ωB97X-D3(BJ) gives the ligand-exchange pathway from MoOF₄ + SiCl₄ to MoOClF₃ + SiCl₃F in the gas phase a length of the reacting Mo–F bond in the first reactant of 1.84 Å, a Mayer bond order of the reacting Mo-F bond in the first reactant of 0.90, a Hirshfeld partial charge on the Mo atom of the first reactant of 1.13 e, an internuclear distance of the reacting Si–Cl bond in the second reactant of 2.02 Å, a Mayer bond order (MBO) of the reactive Si–Cl bond in the second reactant of 1.25 and a Hirshfeld (stockholder) charge of silicon in the second reactant of 0.34 e.

r2SCAN gives Mo on one Ru site paired with F displaced from the center of a second, vacant Ru site in Ru (ruthenium metal) in P6₃/mmc (supercell size: 96 sites) a Mo–F interatomic distance (most energetically favourable geometry identified) of 2.08 Å.

ωB97X-D3(BJ) predicts that the transition state for the protolysis reaction MoF₅ + (CH₃)₃CNH₂ → Mo((CH₃)₃CNH)F₄ + HF in the gas phase (doublet reaction channel) has a d(Mo–F) of the breaking bond of 2.36 Å, a Mo–F Mayer BO (bond being broken) of 0.34, a d(H–N) of the breaking bond of 1.51 Å, a H–N Mayer BO (bond being broken) of 0.19, a r_Mo–N (forming bond) of 1.98 Å and a Mayer bond order of the forming Mo-N bond of 0.95.

ωB97X-D3(BJ) gives the gas-phase abstraction pathway from MoO₂F₂ + SiCl₃ to MoO₂F + SiCl₃F a length of the reacting Mo–F bond in the first reactant of 1.84 Å, a Mayer bond order of the reacting Mo-F bond in the first reactant of 0.82 and a Hirshfeld partial charge on the Mo atom of the first reactant of 1.10 e.